Computed values

r2SCAN+rVV10 with HSE06 band edges run on ordered CdTe0.25Se0.75 in Pmm2, orthorhombic, Cr(Cd) defect, Wyckoff site 2h, x = 0.5, y = 0.26, z = 0.54, growth conditions giving the lowest defect formation energy finished: defect formation energy at the valence band maximum (q = +2) = 0.71 eV, defect formation energy at the valence band maximum (q = +1) = 0.48 eV, defect formation energy at the valence band maximum (q = 0) = 0.90 eV, defect formation energy at the valence band maximum (q = -1) = 2.44 eV
r2SCAN+rVV10 with HSE06 band edges run on ordered BaSe0.25S0.75 in Cmmm, orthorhombic, N(Se) defect, in the growth regime where the defect forms most readily finished: defect formation energy at the valence band maximum (q = +1) = 0.52 eV, defect formation energy at the valence band maximum (q = 0) = 1.42 eV, defect formation energy at the valence band maximum (q = -1) = 3.31 eV